Calculated properties

- corundum (Al₂O₃): PBE0 Eg (PBE0) 8.91 eV [experiment: band gap 8.8 eV (α (sapphire))]
- Li₂CaO₂ (P3̄m1, No. 164): PBE0 Eg (PBE0) 7.13 eV
- rhombohedral LaOF: PBE0 Eg (PBE0) 6.61 eV